## CaPbZr2O6 (Pmm2, no. 25)
DFT-PBEsol results
lattice constant a: 4.089 Å
lattice constant b: 5.806 Å
lattice constant c: 6.003 Å
density: 6.125 g/cm³
mean distance to the nearest neighbour: 2.081 Å

## HfSnS4 (P-3m1, no. 164)
GW (G0W0 from LDA) results
theoretical smallest direct gap: 2.427 eV